At the GGA-PBEsol level, Ar diffusing interstitially in alpha-quartz GeO₂ (path: the lowest for long-range travel along one line, charge 0) (remark: not checked against measurements) shows a lowest principal value of the saddle's elastic dipole less the ground state's orientation average (positive if it expands the crystal) of -6.2 eV, a middle principal value of the saddle's elastic dipole less the ground state's orientation average (positive if it expands the crystal) of 1.4 eV and a highest principal value of the saddle's elastic dipole less the ground state's orientation average (positive if it expands the crystal) of 5.7 eV. According to a mean-field microkinetic model on r2SCAN+rVV10//rev-vdW-DF2 (worse than guessing on published processes), thermal ALD of Ir on Ir(211) from Ir(CH2CHCHCH2)Cp, then NH3 (doses: 10 Pa for 2 s then 100 Pa for 10 s, with 5 s purges) (remark: this model missed its lab check; every site acts as a step edge in the model; the precursor already loosens a ligand as it lands; the model has no sink for the precursor's carbon, so any that stays limits growth; self-limited growth) has a net Ir growth per cycle (400 °C) of 4.0 atoms/nm². At the transition-state theory on rev-vdW-DF2//r2SCAN+rVV10 level, the reaction O-H* + Mn(EtCp)2 → O-Mn(EtCp)* + EtCpH (first ligand exchange) on (0001)-oriented α-Al₂O₃ with a hydroxylated surface, 15.3 bridge-bonded OH per nm² (1.37 nm² slab cell) (remark: r2SCAN+rVV10 missed its lab check on barriers; crowded by its periodic images) shows a log10 of the rate constant of crossing the barrier in s⁻¹ (from the adsorbed state, 100 °C) of 2.7, a log10 of the rate constant of crossing the barrier in s⁻¹ (from the adsorbed state, 200 °C) of 4.9, a log10 of the rate constant of crossing the barrier in s⁻¹ (from the adsorbed state, 300 °C) of 6.4 and a log10 of the rate constant of crossing the barrier in s⁻¹ (from the adsorbed state, 400 °C) of 7.4. According to r²SCAN, an O atom (neighbours Ga at 1.82 Å (which has 4 O), Ga at 1.87 Å (4 O), Ga at 2.11 Å (6 O)) in amorphous Ga2O3 (defect-free, quenched sample 5) (remark: not checked against measurements; a learned potential made the glass) has an initial-state O 1s binding-energy shift (relative to its element's mean in the defect-free film) of 0.31 eV.